Calculated properties

[RPA@r2SCAN] rhombohedral CuPt₃CaSr (space group R3m, No. 160): energy of mixing ΔE_mix (reference states: Ca₂Pt₃Cu and Sr₂Pt₃Cu, both in space group R-3m) = 8.698 meV per atom